Compound; Space group; Method; Remark; Magnetic moment [Bohr magnetons per atom]
Ru2OsBe; P4/mmm; r2SCAN; -; 0.0
SrSn2P2; R-3m; r2SCAN; -; 0.0
KTeSe; C2/c; r2SCAN+rVV10; -; 0.0
Na2CuBi; Cmcm; r2SCAN; -; 0.0
MgNiAl2; Cmcm; r2SCAN; -; 0.0
Ta2Nb3; Fmmm; r2SCAN; -; 0.0
YInSb2O8; P2; r2SCAN; -; 0.0
Ir2FeAl; P4/mmm; r2SCAN; -; 0.0
MoTeSe; Pnnm; HSE06+D3; -; 0.0
Sr3TbHg3Tl; R-3m; r2SCAN; 4f moments left out; 0.0
HgMnS2; R3m; r2SCAN+rVV10; -; 0.0
PdGaGe; F-43m; r2SCAN+rVV10; -; 0.0
MgIn2; I4_1/amd; PBE; -; 0.0
Al2CO; R-3m; r2SCAN; -; 0.0
LaAcCl4F2; P-6m2; r2SCAN+rVV10; -; 0.0
CaMnAsH; P4/nmm; r2SCAN; -; 0.0
Cs2SnS3; Cmcm; r2SCAN+rVV10; -; 0.0
LiSi8; Pmm2; r2SCAN; -; 0.0
Li4MoPdSi2; P-4m2; PBEsol; -; 0.0
ZnSe6; C2; r2SCAN+rVV10; -; 0.0
Pd3TlInSe2; R-3m; PBE; -; 0.0
RbCu2Te2; I4/mmm; PBEsol; -; 0.0
Zr6OsBi2; P-6; r2SCAN; -; 0.0
TiCo2Ir; P4/mmm; r2SCAN; the magnetic order is undecided; 0.7
RbMnAs; P4/nmm; r2SCAN+rVV10; -; 0.0
Sn4As3I; Pm-3m; r2SCAN+rVV10; -; 0.0
orthorhombic Bi2SiO5; Cmc2_1; r2SCAN; -; 0.0
Cs3PtGe4; Pmmn; r2SCAN+rVV10; -; 0.0
Ti4Tc2C5; P-3m1; r2SCAN; -; 0.0
PtSi2P2; P2_1; r2SCAN+rVV10; -; 0.0
Os4PtBe3; P4/mmm; r2SCAN; -; 0.0
Hf3Mo3BAs2; P-62m; r2SCAN; -; 0.0